CH3 adsorbed on Al/Ir-terminated IrAl(110) precovered with 9.8 Al per nm², 1.02 nm² cell by rev-vdW-DF2 (remark: this method missed its lab check on clean surfaces; the search may have missed a lower arrangement of the layer) → adsorption energy E_ads (negative = bound) -2.88 eV, E_ads − E_ads(clean surface), positive if weaker -0.84 eV
Ru(0001), with a quarter layer of O in hcp hollows (2×2), band of the antisymmetric Ti-O stretch of O bonded to three Ru and Ti (mixed with the Ru-O stretch of O bonded to three Ru and Ti; one mode per cell) at the reacting site after the step TiCl4 → TiCl3* + Cl*, cell covering 1.0 square nanometres by rev-vdW-DF2 (remark: the product may have lower forms) → average bond length for the stretching mode 1.882 Å
isolated Al adatom on Au(100) by DFT (PBEsol) (remark: the same calculation in r2SCAN+rVV10 missed its lab check on barriers) → lowest hopping diffusion barrier 0.910 eV, activation barrier for atomic exchange between the adatom and the surface layer 0.152 eV
Si dangling bond back-bonded to one Ge, one O and one Si near the interface of HfO2/SiO2 on Si0.5Ge0.5(001) pseudomorphically strained to Si, 0.4 Å into the Si0.5Ge0.5 from interface 4, the lower (001) face of Si0.5Ge0.5 against SiO2, total charge 0, reaction: Si-H + H′2 → Si-H′ + HH′ by r²SCAN + transition-state theory with a kT/h prefactor (remark: one path at one site in one model; the products have a lower arrangement; the same calculation in HSE06 missed its lab check) → log10 of the ZPE-corrected reverse rate constant in s⁻¹ at 125 °C -7.3, log10 of the ZPE-corrected reverse rate constant in s⁻¹ at 400 °C 1.2
cleavage of the Si–Br bond in the Si(SiH3)3–Br cluster model of halogen-etched silicon by OH⁻ in aqueous solution, 1 M etchant, +6 explicit H2O, direct reaction, no adduct formed by r²SCAN-D4/SMD//B3LYP-D4 (remark: this method missed its lab check; the change with temperature is unreliable; rough, as its top isn't a saddle) → common logarithm of the transition-state theory (TST) rate per bond per second in 1 molar etchant at 80 °C 6.8
zinc-blende Al0.75Sc0.25N co-doped with 2.08% Si on the cation sublattice and 2.08% C on the anion sublattice, fully relaxed Al35Sc12SiCN47 supercell, one special quasi-random structure by r²SCAN+rVV10 (remark: not checked against measurements) → energy relative to the wurtzite phase 94.6 meV per formula unit
reaction Rh(cyclo[CH2CH2CHCHCH2CHCHCH])(Cp)* → Rh(Cp)* + cyclo[CH2CH2CHCHCH2CHCHCH]* on Rh(100) by harmonic transition-state theory on r²SCAN+rVV10//rev-vdW-DF2 (remark: the same calculation in rev-vdW-DF2 missed its lab check on barriers; an adsorbate's ring lies on the surface, and has nearly left its metal; close to its periodic image, so may depend on the cell's size; DFT didn't follow the whole path; an earlier saddle may be higher) → log10 k_fwd (s⁻¹) at 200 °C 7.6, log10 k_fwd (s⁻¹) at 300 °C 8.4, log10 k_fwd (s⁻¹) at 400 °C 9.0
rutile GeO2 (P42/mnm), vanadium (V, which isn't a vacancy) on Ge's site, charge -1, spin 1, about D2h symmetry, nucleus: O with 2 Ge at 1.84 to 1.85 Å and 1 V at 1.97 Å, 1.97 Å from the atom with the most spin, mean of 4 alike by DD-PBE0 on HSE06 geometries (remark: the sign means little, as η is near 1) → quadrupolar coupling constant χ of oxygen-17 -6.27 MHz
the reaction Co(tmeda)(C2H4)* → Co(C2H4)* + tmeda* on Co(0001), tmeda: tetramethylethylenediamine by harmonic transition-state theory on optB88-vdW//rev-vdW-DF2 (remark: the same calculation in rev-vdW-DF2 missed its lab check on barriers; the barrier may be too low, as DFT didn't follow the whole path) → log10 k_fwd (s⁻¹) at 200 °C 1.6, log10 k_fwd (s⁻¹) at 300 °C 3.6, log10 k_fwd (s⁻¹) at 400 °C 5.0, base-10 logarithm of the per-site reverse rate constant in s⁻¹ at 300 °C and unit coverages 3.8
bare, distorted (100) surface of cubic TaN, C atom (bonded to 3 H and N; one of 4 alike) of intact adsorbed Zr(NEtMe)4, adsorbed at a surface density of 0.65 × 10¹⁴ per cm² by r²SCAN ΔSCF on r²SCAN+rVV10 geometries (remark: its lab check passed, but had no case like this; the thin slab distorts; the surface is metastable, as it has a lower form; the slab is probably too thin, so it may be 0.4 eV off; the hole is probably overscreened in this small cell) → binding energy of the C 1s photoemission line (zero at the Fermi level, calibrated using one measured line) 286.42 eV
beta-Si3N4, Hg on the Si site, charge 0, spin 1, about Cs symmetry, nucleus: N with 2 Si at 1.73 Å and 1 Hg at 2.16 Å, with the most spin by r²SCAN on HSE06 geometries → C_Q(¹⁴N) 3.86 MHz, Voronoi spin population of the atom 0.685 electrons
β-ZrF4(100) + 1 ZrF4 unit, reaction Zr(CO)2* + 4 F* → ZrF4(CO)2(g) at the added Zr atom (originally bonded to 6 F), simulation cell with a 1.54 nm² cross-section parallel to the surface by r²SCAN+rVV10 (remark: not checked against measurements) → energy cost of releasing the etch product from the surface into the gas phase 2.37 eV